DFT results

[r2SCAN+U] Cu5Zn4Te3O18 in C2/c: mean Bader basin volume (Cu) = 9.4 Å³, mean Bader basin volume (Zn) = 9.8 Å³, mean Bader basin volume (Te) = 8.6 Å³, mean Bader basin volume (O) = 12.4 Å³
[r2SCAN] Mg4CuZn in I422: mean Bader basin volume (Mg) = 10.2 Å³, mean Bader basin volume (Cu) = 34.9 Å³, mean Bader basin volume (Zn) = 35.5 Å³
[r2SCAN] tetragonal HoRhIn₅ in P4/mmm, No. 123: mean Bader basin volume (Ho) = 17.7 Å³, mean Bader basin volume (Rh) = 21.3 Å³, mean Bader basin volume (In) = 23.8 Å³
[r2SCAN] Li5MgAu6 in P2/m: mean Bader basin volume (Li) = 3.2 Å³, mean Bader basin volume (Mg) = 5.5 Å³, mean Bader basin volume (Au) = 27.0 Å³
[r2SCAN] Ra3EuTa2O9 in P-3m1: mean Bader basin volume (Ra) = 25.7 Å³, mean Bader basin volume (Eu) = 15.9 Å³, mean Bader basin volume (Ta) = 9.3 Å³, mean Bader basin volume (O) = 13.8 Å³
[r2SCAN] tetragonal LaIr₂GaSi in P4/nmm, No. 129: mean Bader basin volume (La) = 19.6 Å³, mean Bader basin volume (Ir) = 23.1 Å³, mean Bader basin volume (Ga) = 13.9 Å³, mean Bader basin volume (Si) = 11.0 Å³
[r2SCAN+U] trigonal NaCoRhF₆ in P312, No. 149: mean Bader basin volume (Na) = 8.2 Å³, mean Bader basin volume (Co) = 9.4 Å³, mean Bader basin volume (Rh) = 12.2 Å³, mean Bader basin volume (F) = 14.5 Å³
[r2SCAN] hexagonal CaAgSn in P-6m2, No. 187: mean Bader basin volume (Ca) = 14.5 Å³, mean Bader basin volume (Ag) = 26.9 Å³, mean Bader basin volume (Sn) = 32.2 Å³
[r2SCAN] fluorite-type CoSi₂: mean Bader basin volume (Co) = 13.3 Å³, mean Bader basin volume (Si) = 12.1 Å³
[r2SCAN] orthorhombic Sr₃Ga₃Ge₂ in Cmcm, No. 63: mean Bader basin volume (Sr) = 20.9 Å³, mean Bader basin volume (Ga) = 28.4 Å³, mean Bader basin volume (Ge) = 31.2 Å³
[r2SCAN] rhombohedral Sr₃Sc₄O₉ in R3, No. 146: mean Bader basin volume (Sr) = 17.4 Å³, mean Bader basin volume (Sc) = 8.6 Å³, mean Bader basin volume (O) = 14.7 Å³
[r2SCAN+rVV10] monoclinic HgAsS₂ in C2, No. 5: mean Bader basin volume (Hg) = 23.9 Å³, mean Bader basin volume (As) = 21.1 Å³, mean Bader basin volume (S) = 26.2 Å³
[r2SCAN] cubic Zr₄Fe₇Ge₆ in Im-3m, No. 229: mean Bader basin volume (Zr) = 13.8 Å³, mean Bader basin volume (Fe) = 13.2 Å³, mean Bader basin volume (Ge) = 18.2 Å³
[r2SCAN+U] trigonal NaCaNpBr₆ in P-31c, No. 163: mean Bader basin volume (Na) = 10.6 Å³, mean Bader basin volume (Ca) = 13.8 Å³, mean Bader basin volume (Np) = 22.3 Å³, mean Bader basin volume (Br) = 42.9 Å³
[r2SCAN+U] triclinic SrMgV(PO₄)₂ in P-1, No. 2: mean Bader basin volume (Sr) = 17.1 Å³, mean Bader basin volume (Mg) = 5.1 Å³, mean Bader basin volume (V) = 10.0 Å³, mean Bader basin volume (P) = 2.8 Å³, mean Bader basin volume (O) = 14.9 Å³
[r2SCAN+rVV10] SrLaCuTe2S in Cmcm: mean Bader basin volume (Sr) = 20.1 Å³, mean Bader basin volume (La) = 21.5 Å³, mean Bader basin volume (Cu) = 16.0 Å³, mean Bader basin volume (Te) = 40.9 Å³, mean Bader basin volume (S) = 28.4 Å³
[r2SCAN] monoclinic CaSbF₅ in Cc, No. 9: mean Bader basin volume (Ca) = 12.6 Å³, mean Bader basin volume (Sb) = 18.9 Å³, mean Bader basin volume (F) = 16.7 Å³
[r2SCAN+U] BaCo(PO4)2 in R-3: mean Bader basin volume (Ba) = 24.1 Å³, mean Bader basin volume (Co) = 6.6 Å³, mean Bader basin volume (P) = 2.8 Å³, mean Bader basin volume (O) = 13.6 Å³
[r2SCAN+rVV10] Hg3(BO3)2 in R-3c: mean Bader basin volume (Hg) = 20.2 Å³, mean Bader basin volume (B) = 1.6 Å³, mean Bader basin volume (O) = 13.7 Å³
[r2SCAN] ScTi4N5 in Immm: mean Bader basin volume (Sc) = 8.1 Å³, mean Bader basin volume (Ti) = 7.8 Å³, mean Bader basin volume (N) = 11.7 Å³
[r2SCAN] half-Heusler MnAuSb: mean Bader basin volume (Mn) = 14.2 Å³, mean Bader basin volume (Au) = 24.8 Å³, mean Bader basin volume (Sb) = 26.9 Å³
[r2SCAN] tetragonal HfTaAl₂ in P4/mmm, No. 123: mean Bader basin volume (Hf) = 15.7 Å³, mean Bader basin volume (Ta) = 22.0 Å³, mean Bader basin volume (Al) = 16.1 Å³
[r2SCAN+rVV10] C10H16Br2N2Ni in P-1: mean Bader basin volume (N) = 10.9 Å³, mean Bader basin volume (H) = 6.5 Å³, mean Bader basin volume (Ni) = 11.2 Å³, mean Bader basin volume (C) = 9.3 Å³, mean Bader basin volume (Br) = 36.9 Å³
[r2SCAN] Ni3Pd3Sn2 in Pmmm: mean Bader basin volume (Ni) = 12.0 Å³, mean Bader basin volume (Pd) = 16.1 Å³, mean Bader basin volume (Sn) = 15.3 Å³
[r2SCAN] Au5Zn3 in Immm: mean Bader basin volume (Au) = 19.0 Å³, mean Bader basin volume (Zn) = 11.5 Å³
[r2SCAN] monoclinic Sr₃Ga₂Ge₄ in C2/m, No. 12: mean Bader basin volume (Sr) = 20.3 Å³, mean Bader basin volume (Ga) = 24.8 Å³, mean Bader basin volume (Ge) = 28.9 Å³
[r2SCAN] cubic UNpFeIr in F-43m, No. 216: mean Bader basin volume (U) = 17.5 Å³, mean Bader basin volume (Np) = 18.3 Å³, mean Bader basin volume (Fe) = 12.1 Å³, mean Bader basin volume (Ir) = 19.7 Å³
[r2SCAN+rVV10] orthorhombic BaSn₂S₄ in Pnma, No. 62: mean Bader basin volume (Ba) = 28.7 Å³, mean Bader basin volume (Sn) = 21.4 Å³, mean Bader basin volume (S) = 36.4 Å³
[r2SCAN] orthorhombic W₂Ir₃B₅ in Imm2, No. 44: mean Bader basin volume (W) = 11.9 Å³, mean Bader basin volume (Ir) = 16.2 Å³, mean Bader basin volume (B) = 6.8 Å³
[r2SCAN] rhombohedral Ba₂SrZn₃F₁₂ in R-3m, No. 166: mean Bader basin volume (Ba) = 25.6 Å³, mean Bader basin volume (Sr) = 16.2 Å³, mean Bader basin volume (Zn) = 8.5 Å³, mean Bader basin volume (F) = 14.0 Å³
[r2SCAN+rVV10] C3H10HgI3N in P21/c: mean Bader basin volume (N) = 8.7 Å³, mean Bader basin volume (H) = 6.4 Å³, mean Bader basin volume (Hg) = 27.3 Å³, mean Bader basin volume (C) = 9.7 Å³, mean Bader basin volume (I) = 51.0 Å³
[r2SCAN] orthorhombic HfZrCo in Ima2, No. 46: mean Bader basin volume (Hf) = 18.3 Å³, mean Bader basin volume (Zr) = 17.1 Å³, mean Bader basin volume (Co) = 19.5 Å³